1. TaRu₅ (P4/mmm, tetragonal), on the lattice of TaCu5: HSE computed E_g 0.00 eV
2. Ag₂CuAl₄ (P4/mmm, tetragonal): WC average DOS within approximately ±0.2 eV of the Fermi level 0.290 states/eV per atom
3. ScMo₅ (C2/m, monoclinic), at 6 GPa: WC computed E_g 0.00 eV
4. CrP₂ (chromium diphosphide) (P6̄m2, hexagonal): r²SCAN (remark: without LO-TO splitting) highest-frequency Γ mode without LO–TO splitting 531 cm-1
5. Hf₄RuAlC₂ (P6̄m2, hexagonal): HSE12s average volume per atom 15.9 Å^3/atom
6. Sr₂CdP₂ (P3m1, trigonal): PET-OMat-S (machine-learned potential) (remark: without LO-TO splitting) highest-frequency Γ mode without LO–TO splitting 228 cm-1
7. LaSc₃S₄ (Pm3̄m, cubic), -0.75% biaxial strain in the (001) plane: r²SCAN average DOS within approximately ±0.2 eV of the Fermi level 0.562 states/eV per atom, strain energy 1.745 meV/atom, avg. in-plane stress (+ = tension) -1.920 GPa
8. SnGe2C (R3m), +2% biaxial strain in the (0001) plane: v2-sregTM average DOS within approximately ±0.2 eV of the Fermi level 0.057 states/eV per atom
9. MnCdZnO₃ (P3̄m1, trigonal): HSE (remark: not the ground state) magnetic moment 0.83 μB per atom
10. SrCu₂SiS₃Se (P1, triclinic), +1.6% biaxial strain in the (001) plane: mTASK computed smallest direct gap 2.597 eV
11. Sn₅GeSe₆ (C2/m, monoclinic): PET-MAD-S 1.6 (machine-learned potential) average volume per atom 26.6 Å^3/atom
12. HfTiVN3 (P3m1), -1.6% biaxial strain in the (0001) plane: r²SCAN average DOS within approximately ±0.2 eV of the Fermi level 0.473 states/eV per atom, strain energy 7.438 meV/atom, avg. in-plane stress (+ = tension) -7.830 GPa
13. MgPd₅ (Cmmm, orthorhombic): HISS (remark: without LO-TO splitting) highest-frequency Γ mode without LO–TO splitting 251 cm-1
14. CsRbTeF₄Br₂ (I4̄m2, tetragonal): HSE (remark: doubtful) m_e* 0.67 m_0
15. IrPt3 (Pm-3m): r2SCAN+rVV10 computed E_g 0.00 eV
16. AgAsSe (P3̄m1, trigonal), on the lattice of CuAsSe: GGA-PBEsol ρλ along the c-axis 43.22 10⁻¹⁶ Ω m²
17. 2H-tungsten(IV) selenide (P6₃/mmc, hexagonal), -1% uniaxial strain along [0001]: GFN1-xTB (tight binding) strain energy 0.474 meV/atom, σ_uniaxial (tensile > 0) -0.841 GPa
18. Rb₂Mg₂H₄ClF (I4/mmm, tetragonal): HSE directional harmonic mean hole mass ⟨1/m_h*⟩⁻¹ 0.643 m_0, Voigt–Reuss–Hill shear modulus 26.57 GPa, Young's modulus (Voigt–Reuss–Hill average) 65.17 GPa, largest normal-mode wavenumber at the simulation cell's Brillouin-zone center 1060 cm-1, Voigt-Reuss-Hill Poisson ratio ν_VRH 0.226, aggregate compressional wave velocity V_P 5.128 km/s
19. K₂AuCuSe₂ (C2/m, monoclinic): GGA-PBEsol m_e* 0.32 m_0
20. In₃GaN₂As₂ (Cm, monoclinic), -1% biaxial strain in the (010) plane: r²SCAN computed E_g 0.00 eV
21. K3InBr4 (I4/mmm), +3.6% biaxial strain in the (001) plane, other dimensions held: LDA strain energy 13.61 meV/atom, avg. in-plane stress (+ = tension) 1.656 GPa
22. half-Heusler HfPtGe, at 5 GPa: TASK computed smallest direct gap 2.256 eV
23. MgZrRuCu (P4mm, tetragonal): PET-OMat-S (machine-learned potential) (remark: without LO-TO splitting) highest-frequency Γ mode without LO–TO splitting 307 cm-1
24. Ga₂BAs₃ (I4̄m2, tetragonal), -1.5% biaxial strain in the (001) plane: PBEsol+D3(BJ) strain energy 4.291 meV/atom, avg. in-plane stress (+ = tension) -2.428 GPa
25. Rb4MgP2 (R-3m): HSEsol minimum optical phonon frequency ω_min at the Γ point (imaginary modes negative) 38.41 cm-1
26. ZrTi3Te8 (R-3m), -1% uniaxial strain along [1-100]: HSE06+D3(BJ) average DOS within approximately ±0.4 eV of the Fermi level 0.246 states/eV per atom
27. Cu₂AgC₃N₃S₃ (Cm, monoclinic): HSE nearest-neighbor distance averaged over Cu atoms 1.932 Å, nearest-neighbor distance averaged over Ag atoms 2.212 Å
28. YSc₂GaN₄ (Pm, monoclinic): MVS computed smallest direct gap 2.470 eV
29. Al₂Se₅ (C2/m, monoclinic), -3% uniaxial strain along [010]: HSE06+D3(BJ) (remark: doubtful: the k-points may have missed a band edge, or a crossing of bands) computed E_g 2.14 eV
30. Cd₃S₂Se (P31m, trigonal): GLLB-SC computed smallest direct gap 1.981 eV
31. MgYIr₂Ge₂ (P3̄m1, trigonal): HSE average DOS within approximately ±0.2 eV of the Fermi level 0.332 states/eV per atom, Voigt–Reuss–Hill shear modulus 60.86 GPa, Young's modulus (Voigt–Reuss–Hill average) 157.3 GPa, elastic tensor component C11 256.7 GPa, elastic tensor component C12 106.3 GPa, elastic tensor component C13 66.08 GPa
32. FeN₄ (iron tetranitride) (P1̄, triclinic): vdW-DF average DOS within approximately ±0.2 eV of the Fermi level 0.365 states/eV per atom, highest spin magnetic moment among all atomic sites 0.081 μ_B